Calculations on CoNi$_{14}$Pt [Amm2] with r²SCAN yield a calculated band gap in the presence of spin-orbit coupling of 0.00 eV.
Calculations on NaPbCrF6 [P-31c] with r2SCAN+U shifted to the HSE06 gap yield a static index of refraction (electronic only) of 1.57, an ion-clamped dielectric constant of 2.47, a RI at 589 nm of 1.59, an optical anisotropy Δn in the long-wavelength limit of 0.000, an optical anisotropy Δn (589 nm) of 0.001 and an Abbe number V$_d$ of 48.